Calculated properties

## γ-GaSe [R3m, no. 160], nanosheet, 3 ML
HSE06@PBE results
electron affinity χ: 3.69 eV
expt.: GaSe (phase not stated): electron affinity 3.35 eV